Calculated properties

## Sn4P7N [R3]
HSE results
remark: doubtful: it includes the strain energy of another functional's geometry
energy relative to the composition-weighted average of SnN2 and SnP2 in their Pa-3 forms: 66.55 meV/atom